Simulation summary

ordered Mg<sub>0.5</sub>Zn<sub>0.5</sub>O (11-20) (space group P3m1), d<sub>slab</sub> = 9.9 Å / HSE06@PBE / electron affinity χ: 3.46 eV
stishovite (SiO<sub>2</sub>), (100)-oriented surface, d<sub>slab</sub> = 10.5 Å / PBEsol / electron affinity χ: 4.03 eV [expt.: SiO2 (amorphous): electron affinity = 0.9 eV (300 K, approximate)]
Sb2Se3 (space group Pnma), sheet, 2 layers / LDA / electron affinity χ: 4.34 eV [expt.: Sb2Se3 (Pnma): electron affinity = 4.15 eV]
CaLaAlO<sub>4</sub> (100) (space group I4mm), d<sub>slab</sub> = 9.3 Å / HSE06@PBE / electron affinity χ: 1.40 eV